First-principles data

According to HSE06, Pt substituting for Hf (12-fold site) in Hf5Te4 [I4/m] (4% Pt) has a DOS within ~0.4 eV of E$_{F}$ of 0.430 states/eV per atom.
At the r²SCAN level, a substitutional molybdenum impurity at the phosphorus site (Mo$_{\mathrm{P}}$) in Ag$_{3}$PSe$_{4}$ [P$\bar{4}$3n] (1 of 4 replaced) shows a total magnetic moment per cell of 1 Bohr magnetons and a largest single-site spin moment (m$_{max}$) of 0.824 Bohr magnetons.
According to RS-DDH, an As-for-Sb substitution (site 3 of 5) in InGaAl3Sb5 [R3m] (1 in 20) has a calculated largest energy gap near the Fermi level of 0.608 eV and a calculated HOMO-LUMO gap of 0.608 eV.
At the HISS level, a (101) film of Pt$_{4}$Ag (roughly 10 Å in thickness, a {531} face of the cubic parent, outermost platinum substituted with rhodium) shows a calculated energy band gap of 0.00 eV.